Calculated properties

With r²SCAN, we obtain for the (10-14) surface of NdNiAl4Ge2 in R-3m (no spin) a specific surface energy of 1.01 J m-2.
Calculations on the (10-11) surface of GdAu3O6 in R-3 with r²SCAN yield a specific surface energy of 1.14 J m-2.